First-principles data

| Formula | Space group | System | Theory | Remark | Result |
|---|---|---|---|---|---|
| ordered In0.5Al0.5P | P-4m2 | Co_{In} defect, with the pure elements as reservoirs | r²SCAN with HSE06 band edges | not checked against measurements | formation energy with Fermi level in mid gap 1.13 eV; most stable charge with Fermi level in mid gap -1 e |
| the reaction Ru(tmm)(CO)3* → Ru(tmm)(CO)2* + CO* on Ru(10-15) precovered with 8.9 CO per nm² | - | 1.69 nm² cell, tmm: trimethylenemethane | rev-vdW-DF2 | - | Ru-O distance in the transition state (breaking bond) 2.53 Å; magnitude of the transition state's imaginary frequency (rigid slab) 39 cm-1; net Bader charge on the adsorbate in the transition state -1.19 e; zero-point correction to the forward barrier -0.07 eV |
| β-Si3N4(0001) bearing 6.0 NH2 groups and 6.0 NH groups per nm² | - | reaction N-H* + HfBr4 → N-HfBr3* + HBr (first ligand exchange), 1.50 nm² cell | rev-vdW-DF2//r²SCAN+rVV10 | r2SCAN+rVV10 missed its lab check on barriers; a lower path may exist; the path ends above the lowest product, and the step's own rise may be far lower | overall barrier (largest rise from any state to a later one, desorption included) 1.12 eV |
| HfO2 | Pca21 | Zr on Hf's site next to a vacancy of O, charge -1, spin 1/2, on the O site with 4 Hf at a mean 2.18 Å, about C1 symmetry, nucleus: Zr with 6 O at 2.10 to 2.42 Å, part of the defect and with the most spin | PBEsol on HSE06 geometries | hardly checked against measurements for such a metal; the electron may be partly the host's own; the orbital term is left out, and may be large; the isotropic part lacks core polarization | axial ⁹¹Zr hyperfine coupling b (A∥ = a + 2b) 9.32 MHz |
| regular O atom (as a self-trapping site) near the interface of SiO2 on the polar faces of 4H-SiC | - | 1.0 Å into the amorphous SiO2 from interface 1, the Si face, (0001), of 4H-SiC against SiO2, at a site bonded to 2 Si | HISS | one site in one model; shallow levels aren't counted | stable charge across the gap of 4H-SiC 0.00 e |
| a free-standing (101) film of 6 cation layers cut from tetragonal (P42/nmc) ZrO2 | - | indexed on a 3.6 × 3.6 × 5.2 Å cell, bare, doped with 2 Al for Zr and 1 O vacancy per 45 Å² cell, dopants in the outermost cation layer | r²SCAN+rVV10 | not checked against measurements | mean change on doping in the bond vectors of cation layer 1 (counted from the face near the dopants) 0.80 Å; mean change on doping in the bond vectors of cation layer 2 (counted from the face near the dopants) 0.26 Å; mean change on doping in the bond vectors of cation layer 3 (counted from the face near the dopants) 0.07 Å; mean change on doping in the bond vectors of cation layer 4 (counted from the face near the dopants) 0.02 Å; mean change on doping in the bond vectors of cation layer 5 (counted from the face near the dopants) 0.02 Å; mean change on doping in the bond vectors of cation layer 6 (counted from the face near the dopants) 0.05 Å |
| BAs | F-43m | in tension along [211], other stresses relaxed | r2SCAN | - | Young's modulus (at small strain) 318 GPa |
| amorphous In-Ga-Zn oxide (In:Ga:Zn = 1:1:4) | - | Zn atom (neighbours O at 1.92, 2.02 and 2.14 Å; H at 1.60 Å; nearest metal Zn at 2.99 Å; 1.6 Å from the defect) at an O vacancy holding one H (charge 0; as H on metal; the missing O was bonded to 1 Ga and 2 Zn; nearest metals Zn at 1.7 Å, Ga at 1.8 Å, Zn at 2.1 Å, Zn at 3.1 Å and Zn at 3.2 Å) | r2SCAN | not checked against measurements; a learned potential made the glass; it may ionize in a larger cell; the isotropic part lacks core polarization; this form is never the stable one in HSE06 | isotropic ⁶⁷Zn hyperfine coupling 41.0 MHz; principal ⁶⁷Zn hyperfine value (smallest in size) 36.8 MHz; principal ⁶⁷Zn hyperfine value (middle in size) 38.5 MHz; principal ⁶⁷Zn hyperfine value (largest in size) 47.8 MHz |
| gaseous CoCp(CNMe) | - | name: (cyclopentadienyl)(methyl isocyanide)cobalt | G0W0@ωB97X-D3(BJ)//ωB97X-D3(BJ) | not checked against measurements | binding energy of occupied level 13 (counted from the highest, with levels of like energy grouped) 12.6 eV; binding energy of occupied level 14 (counted from the highest, with levels of like energy grouped) 12.7 eV; binding energy of occupied level 15 (counted from the highest, with levels of like energy grouped) 13.0 eV; binding energy of occupied level 16 (counted from the highest, with levels of like energy grouped) 13.1 eV; binding energy of occupied level 17 (counted from the highest, with levels of like energy grouped) 14.1 eV; binding energy of occupied level 18 (counted from the highest, with levels of like energy grouped) 14.3 eV |
| aqueous [AgBr(H2O)2] | - | distorted T-shaped, singlet | B3LYP-D4/C-PCM with no outer waters | - | O-H bond length of the most positive H 0.971 Å; zero-point energy 123.8 kJ/mol; coordination number of Ag 3 |
| the reaction RhCp(CO)2* → Rh(CO)2* + (Cp)* on Rh(211) precovered with 11.2 H per nm² | - | 1.78 nm² cell | harmonic transition-state theory on optB88-vdW//rev-vdW-DF2 | the same calculation in rev-vdW-DF2 missed its lab check on clean surfaces' barriers; an adsorbate's ring lies on the surface, and has nearly left its metal; only an estimate, as no saddle converged; may be too fast, as any rise to the separated fragments isn't counted | log10 of the forward rate constant in s⁻¹ (200 °C) 6.4; log10 of the forward rate constant in s⁻¹ (300 °C) 7.6; log10 of the forward rate constant in s⁻¹ (400 °C) 8.4 |
| AsGeSe | Pnna | K_{i} defect | HSE06 | this charge state isn't settled | distance from the K atom to its nearest neighbour, Se (charge +1) 2.92 Å; distance from the K atom to its nearest neighbour, Se (charge -1) 2.93 Å |
| Ti2CN | I41/amd | Cl trapped at a vacancy of N | PBEsol on rescaled r²SCAN geometries | not checked against measurements; the lowest interstitial has a host atom off its site, which may take a high barrier to reach; in the undisturbed crystal it would dissolve less, bind to vacancies much more strongly and perhaps move faster; the small cell strains the interstitial, raising its energy | log10 of the vacancies per host atom needed to trap half of the Cl (100 °C) -73.6; log10 of the vacancies per host atom needed to trap half of the Cl (400 °C) -40.6; log10 of the vacancies per host atom needed to trap half of the Cl (800 °C) -25.4 |
| Cu3Sn intermetallic | Pmmn | D0a structure, axes b < c < a, in tension along [100], other stresses relaxed | r2SCAN | - | transverse strain (along [010], at 1% tensile strain) -0.2 %; transverse strain (along [010], at 2.5% tensile strain) -0.6 %; transverse strain (along [010], at 5% tensile strain) -1.2 %; transverse strain (along [010], at 7.5% tensile strain) -2.0 %; transverse strain (along [010], at 8.8% tensile strain) -2.3 %; transverse strain (along [010], at 10% tensile strain) -2.5 % |
| ordered Mg0.5Zn0.5O | Pmc21 | Co_{Mg} defect, an ordered alloy | HSE06 | this method missed its lab check | highest stable charge 1 e; lowest stable charge 0.00 e |
| bimolecular gas-phase abstraction step OH + Nb(CH3)3Cl2 → H2O + Nb(CH2)(CH3)2Cl2 | - | - | ωB97M-V//ωB97X-D3(BJ) | this method missed its lab check on transition metals' reaction enthalpies; a species has a lower, rearranged form | reaction enthalpy at 298 K -84.4 kJ/mol; Gibbs energy of reaction at 100 °C and 1 bar -91.6 kJ/mol; Gibbs energy of reaction at 200 °C and 1 bar -93.9 kJ/mol; Gibbs energy of reaction at 300 °C and 1 bar -96.2 kJ/mol; Gibbs energy of reaction at 400 °C and 1 bar -98.6 kJ/mol |
| α-aluminium oxide | R-3c | Mg_{Al}–Zr_{Al}, charge -1, spin 1/2, about C1 symmetry, nucleus: Mg with 6 O at 1.92 to 2.13 Å, part of the defect, 2.83 Å from the atom with the most spin | r²SCAN on HSE06 geometries | the isotropic part lacks core polarization | isotropic ²⁵Mg hyperfine coupling a 0.25 MHz; axial ²⁵Mg hyperfine coupling b (A∥ = a + 2b) -0.20 MHz |
| dissociation of adsorbed Al(C2H5)3Br into adsorbed Al(C2H5)2Br and C2H5 on the Al-terminated (110) surface of D0₂₃ ZrAl3 | - | - | harmonic transition-state theory on rev-vdW-DF2 | this method missed its lab check on barriers | log10 of the forward rate constant in s⁻¹ (200 °C) 9.1; log10 of the forward rate constant in s⁻¹ (300 °C) 9.7; log10 of the forward rate constant in s⁻¹ (400 °C) 10.2; log10 of the backward rate constant in s⁻¹ (300 °C, per site at unit coverages) 3.6 |
| perovskite SrZrO3 with 1 N and 1 F both substituting for O per 8 formula units | - | lowest arrangement found, stress-free, space group P1, pseudocubic axes a ≤ b ≤ c | PBEsol on r²SCAN+rVV10 geometries | not checked against measurements | mean Born effective charge of O along a -2.86 e; mean Born effective charge of O along b -2.88 e; mean Born effective charge of O along c -2.63 e; mean Born effective charge of N along a -1.94 e; mean Born effective charge of N along b -1.95 e; mean Born effective charge of N along c -5.19 e |
| initially adsorbate-free anatase TiO2(001) with 3.1 × 10¹⁴ O atoms/cm² replaced, 2 Br for each O | - | reaction O(surface) + 2 HBr(g) → 2 Br(surface) + H2O(g), 1.28 nm² cell | rev-vdW-DF2//r²SCAN+rVV10 | not checked against measurements; a rebuilt layer, which a real surface needn't reach; the starting surface has a lower form | mean reaction energy (from 1.6 per nm² up to this coverage) -0.84 eV |
| rutile germanium oxide | P42/mnm | Cr_{Ge} defect, charge 0, spin 1, about D2h symmetry, nucleus: Ge with 6 O at 1.87 to 1.91 Å, 3.43 Å from the atom with the most spin, mean of 4 alike | r²SCAN on HSE06 geometries | the isotropic part lacks core polarization | isotropic ⁷³Ge hyperfine coupling a -2.07 MHz; axial ⁷³Ge hyperfine coupling b (A∥ = a + 2b) -0.15 MHz |
| single O vacancy near where noncrystalline Al2O3 meets the (11-20) face of ZnO | - | 2.3 Å into the ZnO from interface 1, total charge 0, reaction: the O vacancy + H2 → 2 H on its cations | HISS + transition-state theory with a kT/h prefactor | one path at one site in one model; more than one step, with one saddle converged; not checked against measurements | log10 of the zero-point-corrected forward rate per second (at 125 °C) 10.8; log10 of the zero-point-corrected forward rate per second (at 400 °C) 11.9; log10 of the zero-point-corrected reverse rate per second (at 125 °C) -7.5; log10 of the zero-point-corrected reverse rate per second (at 400 °C) 1.0 |
| 4H-carborundum | P63mc | Ag_{i} defect, 4H polytype, charge 0, spin 1/2, about Cs symmetry, nucleus: Si with 4 C at 1.85 to 1.91 Å and 1 Si at 2.44 Å, 2.44 Å from the atom with the most spin | DD-PBE0 on HSE06 geometries | this charge is never the stable one | net spin on the atom (in its Voronoi cell) 0.045 electrons |
| post-reaction complex of the ligand exchange Rh(CH2CHCH2)3 + TiCl4 → Rh(CH2CHCH2)2Cl + Ti(CH2CHCH2)Cl3 in the gas phase | - | singlet | ωB97X-D3(BJ) | - | Ti-C distance (bond that the reaction forms) 2.10 Å; Ti-C Mayer bond order (bond that the reaction forms) 1.67 |